{"compound": "substitutional In on the Ti site in amorphous TiSi", "system": "average over sites", "method": "DFT-r2SCAN", "remark": "not checked against measurements; a learned potential made the glass; only 2 sites gave a value; sites were chosen for an easy hop of the host's atom", "energy barrier for hopping into an adjacent Ti vacancy [eV]": 0.23, "vacancy-hop activation energy relative to Ti self-diffusion (migration barrier difference minus binding energy) [eV]": -0.70}